Simulation summary

(010)-oriented NiPS surface (space group P2$_{1}$/c, No. 14), 8.2 Å slab by HSE12s → electron work function 5.63 eV
(100)-oriented TaMo$_{3}$ surface (space group C2/m, No. 12), 4.7 Å slab by r2SCAN → electron work function 3.91 eV
Ru3Co (space group P63/mmc), (10-10) surface, 9.1 Å film by r2SCAN (remark: doubtful) → electron work function 4.79 eV
YbIr, (110)-oriented film, ~12 Å thick by HSE12 → electron work function 3.40 eV
ScBi$_{2}$SbSe$_{6}$, $\mathrm{As_{Se}}$ (site 2 of 6) in a sheet, 1 out of 24 by LDA (remark: doubtful) → electron work function 6.01 eV
(100)-oriented SrNiGe$_{2}$ surface (space group Cmmm, No. 65), 8.3 Å slab by r2SCAN (remark: doubtful: the cells may differ in a second way, such as a distortion that only some of them made, so their differences needn't come from the stated change) → electron work function 3.63 eV
YMn2Si2 (space group I4/mmm), (100) surface, 3.8 Å film by optB86b-vdW → electron work function 4.50 eV
(001)-oriented Ta$_{2}$W$_{3}$Si$_{10}$ surface (space group C2/m, No. 12), 10.2 Å slab by PBEsol → electron work function 4.19 eV